Computed values

Formula & Symmetry & System & Method & Remark & Result \\
\hline
the aqueous half-reaction [GeF(OH)3(H2O)] + 2 H⁺ + 2 e⁻ ⇌ [GeF(OH)(H2O)2] + H2O & - & - & ωB97M-V/C-PCM//B3LYP-D4 with no outer waters & the same calculation in ωB97M-V/SMD missed its lab check & standard reduction potential vs SHE -0.21 V \\
InAs(110) clean surface & - & reaction InCH3(g) → InCH3* (adsorption of a growth species), 1.57 nm² surface cell & r2SCAN+rVV10 & not checked against measurements & adsorption energy (negative if bound) -1.81 eV \\
CoSi & P213 & free-standing 0.62 nm thick (110) film, 12 atomic layers, both faces Si-terminated and cut 0.58 Å above the next Co/Si layer, with 3.7 N atoms/nm² adsorbed in an ordered layer on the top face & DFT-r2SCAN & magnetic here, unlike the bulk, perhaps spuriously; the adsorbed layer is unstable against desorbing as molecules & relaxed interlayer spacing (layers 1 and 2 from the top) 0.559 Å; relaxed interlayer spacing (layers 2 and 3 from the top) 0.635 Å; relaxed interlayer spacing (layers 3 and 4 from the top) 0.110 Å \\
Si2N2O & Cmc21 & Ge on Si's site, net spin 0 μB at charge 0 and 1 μB at charge -1 & DFT-HSE06 & one charge is never the lowest (negative U); from an extrapolated curve; such barriers missed their lab check, and real ones can be far lower & classical capture barrier from the configuration-coordinate curves (electron capture at charge 0) 0.29 eV; Marcus capture barrier (electron capture at charge 0) 0.28 eV; Marcus capture barrier (hole capture at charge -1) 1.76 eV \\
In-Ga-Zn oxide (amorphous, 1:3:2 metal atomic ratio) & - & O atom (bonded to 1 In, 2 Ga and 1 Zn; 3.26 Å from the defect) at an O vacancy holding one H (charge +1; as H on metal; the missing O was bonded to 2 In, 1 Ga and 1 Zn; nearest metals In at 2.0 Å, Zn at 2.1 Å, In at 2.4 Å, Ga at 3.0 Å and Ga at 3.3 Å) & HSE06 on r2SCAN geometries & such values missed their lab check; a learned potential made the glass; the sign means little, as η is near 1 & quadrupole coupling C_Q of ¹⁷O -2.56 MHz \\
amorphous SrTiO3 & - & reaction Sr-O + H2 → Sr-H + H-O of one molecule with one Sr-O bond, at one 2.47 Å bond picked for a low product, with the attacked Sr bonded to 8 O, and the leaving O to 1 Ti and 2 Sr at angles of 102° and 117° to the bond & r2SCAN+rVV10 & this method missed its lab check on reaction energies; a learned potential made the glass; other bonds change too; the search is unsure in glasses with a metal; reducing the cations instead may be far more favourable; the attacked bond doesn't fully break & free energy of reaction (each gas at 1 bar, 25 °C) 0.61 eV; free energy of reaction (each gas at 1 bar, 400 °C) 1.10 eV; free energy of reaction (each gas at 1 bar, 900 °C) 1.75 eV \\
LaCl$_3$(10$\bar{1}$0) slab & - & reaction La* + Cl* + HCOOH(g) → La(HCOO)* + HCl(g) at a top La atom (originally bonded to 8 Cl), 1.96 nm² surface cell & rev-vdW-DF2//r2SCAN+rVV10 & not checked against measurements & reaction energy of the ligand's uptake -0.31 eV \\
zinc blende aluminum phosphide & F$\bar{4}$3m, no. 216 & point defect $\mathrm{Rh_{Al}}$ & DD-RSH-CAM & - & distance from the Rh atom to its nearest neighbour, P (charge +2) 2.27 Å; displacement of the Rh atom from the lattice site (charge +2) 0.07 Å; distance from the Rh atom to its nearest neighbour, P (charge +1) 2.29 Å; displacement of the Rh atom from the lattice site (charge +1) 0.04 Å; distance from the Rh atom to its nearest neighbour, P (charge 0) 2.29 Å; displacement of the Rh atom from the lattice site (charge 0) 0.25 Å \\
the gas-phase protolysis MoOCl3 + CH3CH(CH3)OH → MoO(CH3CH(CH3)O)Cl2 + HCl & - & - & ωB97X-D3(BJ) & - & reaction entropy at 298 K and 1 bar -42.2 J/(mol K); zero-point contribution to the reaction enthalpy -9.5 kJ/mol \\
amorphous In-Ga-Zn oxide (In:Ga:Zn = 1:1:2) & - & O atom (bonded to 2 In and 2 Zn; 3.96 Å from the defect) at an O vacancy (charge +2; the missing O was bonded to 1 Ga and 2 Zn; nearest metals Zn at 2.4 Å, Zn at 2.5 Å, Ga at 3.0 Å, Zn at 3.1 Å and Ga at 3.3 Å) & DFT-r2SCAN & not checked against measurements; a learned potential made the glass; without the cell's charged background, about 0.2 eV higher per unit of positive charge; with the core hole its sign may differ & initial-state O 1s binding-energy shift (relative to its element's mean in the defect-free film) -0.25 eV; initial-state O 1s binding-energy shift (relative to the same atom without the defect) -0.10 eV \\
Pca2_1 Hf$_{0.5}$Zr$_{0.5}$O$_2$:La with 6.25% La on the cation sublattice and 1.56% compensating plus 3.12% uncompensated V_O on the O sublattice & - & zero pressure, single Hf$_{15}$Zr$_{15}$La$_2$O$_{61}$ SQS realization, uniform (no nucleation or domain walls) switching via Pbcm with through-plane O displacement past the cations & DFT (LDA) & the same calculation in r2SCAN+rVV10 missed its lab check; real films switch at far lower fields & intrinsic coercive field from the path's steepest slope (forward) 17.0 MV/cm; intrinsic coercive field from the path's steepest slope (backward) 15.4 MV/cm \\
4H-SiC & P63mc & Be on Si's site next to P on C's site, 4H polytype, charge +1, on the Si site with 4 C at 1.89 to 1.90 Å and the C site with 4 Si at 1.89 Å & DFT-r2SCAN & such values missed their lab check; the ground state's spin is unsure & initial-state C 1s binding-energy shift from the perfect crystal (one atom 2.2 Å from the defect's centre, the 3rd highest in value of 3 sorts there) -0.01 eV; initial-state C 1s binding-energy shift from the perfect crystal (one atom 2.2 Å from the defect's centre, the 2nd highest in value of 3 sorts there) 0.11 eV; initial-state C 1s binding-energy shift from the perfect crystal (one atom 2.2 Å from the defect's centre, the highest in value of 3 sorts there) 0.50 eV; initial-state C 1s binding-energy shift from the perfect crystal (mean over 2 atoms 3.4 Å from the defect's centre) 0.39 eV; initial-state C 1s binding-energy shift from the perfect crystal (mean over 2 atoms 4.2 Å from the defect's centre, the lower in value of 2 sorts there) 0.60 eV; initial-state C 1s binding-energy shift from the perfect crystal (one atom 4.2 Å from the defect's centre, the higher in value of 2 sorts there) 0.66 eV \\
the gas-phase dissociation RhCp(vtms)(CO) → RhCp(vtms) + CO & - & vtms: vinyltrimethylsilane & r2SCAN-D4//ωB97X-D3(BJ) & not checked against measurements & bond dissociation energy at 0 K 2.02 eV \\
m-zirconia & - & $\mathrm{Al_{Zr}}$–$\mathrm{C_{O}}$ complex, charge +2, spin 1/2, on the O site with 3 Zr at a mean 2.09 Å, about C1 symmetry, nucleus: Zr with 6 O at 2.02 to 2.29 Å and 1 C at 2.63 Å, 2.63 Å from the atom with the most spin & DFT-HSE06 & - & net f spin on the atom (in its PAW sphere) 0.001 electrons \\
Ni$_2$Si thermal ALD (Ni(PF$_3$)$_4$ → Si$_2$Cl$_6$ → H$_2$) on Ni-terminated delta-Ni$_2$Si(100) (b < a < c) & - & doses: 10 Pa for 2 s then 100 Pa for 10 s then 100 Pa for 10 s, with 5 s purges & a mean-field microkinetic model on r2SCAN+rVV10//rev-vdW-DF2 (worse than guessing on published processes) & this model missed its lab check; growth from the precursor alone may be false; unlimited, CVD-like growth from an endless supply of gas; not yet steady & net Ni growth per cycle (300 °C) 1.4 atoms/nm²; net Si growth per cycle (300 °C) 0.87 atoms/nm² \\
amorphous InZnO_x (In/Zn = 2/1) & - & O atom (neighbours In at 2.03 Å (which has 6 O), In at 2.07 Å (6 O), In at 2.13 Å (6 O)), quenched sample no. 1, free of defects, convolved with a 1 eV broadening function, energies calibrated on the observed peak of ZnO & r2SCAN with a full core hole & not checked against measurements; a learned potential made the glass & peak cross-section of the O K-edge absorption (1st of 3 peaks) 1.02 Mb; peak cross-section of the O K-edge absorption (2nd of 3 peaks) 0.70 Mb; peak cross-section of the O K-edge absorption (3rd of 3 peaks) 0.56 Mb \\